First-principles data

Ni2ZrLaGe2 (P-3m1) by PET-OMat-S (machine-learned potential) → elastic stiffness c44 49.97 GPa, Poisson's ratio (Hill) 0.284, vL (polycrystal) 4.833 km/s, aggregate shear-wave velocity VS 2.656 km/s, Debye temperature from elastic wave velocities 333.1 K
Al2Zr6P (P-62m) by MACE-MPA-0 (machine-learned potential) → elastic stiffness c44 67.69 GPa, Poisson's ratio (Hill) 0.294, vL (polycrystal) 5.420 km/s, aggregate shear-wave velocity VS 2.928 km/s, Debye temperature from elastic wave velocities 358.7 K
Ga4CdSb4S (R3m) by MACE-MPA-0+D3(BJ) (machine-learned potential) → elastic stiffness c44 19.03 GPa, Poisson's ratio (Hill) 0.317, vL (polycrystal) 3.937 km/s, aggregate shear-wave velocity VS 2.037 km/s, Debye temperature from elastic wave velocities 223.4 K
PdCs2H4 (I4/mmm) by AM05 → elastic stiffness c44 4.61 GPa, Poisson's ratio (Hill) 0.307, vL (polycrystal) 2.197 km/s, aggregate shear-wave velocity VS 1.160 km/s, Debye temperature from elastic wave velocities 132.1 K
La4PSe2S (I4/mmm) by SevenNet-l3i5 (machine-learned potential) → elastic stiffness c44 17.32 GPa, highest phonon frequency at q = 0 for the cell used in the calculation 239.3 cm^-1, energy of mixing ΔE_mix (reference states: La4PSe3 and La4PS3, both in space group I4/mmm) 15.06 meV per atom, Poisson's ratio (Hill) 0.305, vL (polycrystal) 4.405 km/s, aggregate shear-wave velocity VS 2.334 km/s
IrMnSrP2 (I-4m2) by MACE-MPA-0 (machine-learned potential) → elastic stiffness c44 26.94 GPa, Poisson's ratio (Hill) 0.284, vL (polycrystal) 4.007 km/s, aggregate shear-wave velocity VS 2.200 km/s, Debye temperature from elastic wave velocities 277.9 K
NiPd3Co3 (R3m) by PET-OMat-S (machine-learned potential) → elastic stiffness c44 61.08 GPa, Poisson's ratio (Hill) 0.324, vL (polycrystal) 5.260 km/s, aggregate shear-wave velocity VS 2.682 km/s, Debye temperature from elastic wave velocities 380.8 K
Sn2Pd4Ca (I4/mcm) by PET-OMat-S (machine-learned potential) → elastic stiffness c44 33.58 GPa, Poisson's ratio (Hill) 0.432, vL (polycrystal) 3.775 km/s, aggregate shear-wave velocity VS 1.302 km/s, Debye temperature from elastic wave velocities 161.9 K
PtTa2 (I4/mcm) by EAM (force field) → elastic stiffness c44 66.63 GPa, Poisson's ratio (Hill) 0.361, vL (polycrystal) 3.982 km/s, aggregate shear-wave velocity VS 1.856 km/s, Debye temperature from elastic wave velocities 238.4 K
InK3Br4 (I4/mmm) by PET-OMAD-S (machine-learned potential) → elastic stiffness c44 3.96 GPa, Poisson's ratio (Hill) 0.305, vL (polycrystal) 2.826 km/s, aggregate shear-wave velocity VS 1.497 km/s, Debye temperature from elastic wave velocities 152.6 K
Mo4VGe3 (I4/mcm) by PET-MAD-S 1.6 (machine-learned potential) → elastic stiffness c44 96.54 GPa, Poisson's ratio (Hill) 0.259, vL (polycrystal) 6.196 km/s, aggregate shear-wave velocity VS 3.535 km/s, Debye temperature from elastic wave velocities 477.5 K
NbPdZn2 (P4/mmm) by PET-MAD-S 1.6 (machine-learned potential) → elastic stiffness c44 87.14 GPa, Poisson's ratio (Hill) 0.372, vL (polycrystal) 4.529 km/s, aggregate shear-wave velocity VS 2.042 km/s, Debye temperature from elastic wave velocities 278.3 K